DFT results

1. bare Cu₂O (111) substrate, surface Cu atom (bonded to O, and to Cl of the adsorbate; 0.6 Å below the adsorbate-free surface's top heavy atom) beside reacted SiHCl3 (split into Cl2HSi (on Cu and O) and Cl (on Cu)), θ = 0.81 nm⁻²: r2SCAN ΔSCF on r2SCAN+rVV10 geometries (remark: its lab check passed, but had no case like this; another termination may be more stable; the surface is metastable, as it has a lower form; includes a rearrangement of the slab; other products may be lower; less sure for a transition metal in a compound) ΔBE(Cu 2p3/2) vs. the substrate peak 0.35 eV, initial-state contribution to the Cu 2p3/2 core-level shift relative to the substrate peak -0.36 eV, final-state (screening) contribution to the Cu 2p3/2 binding energy shift from the substrate line 0.71 eV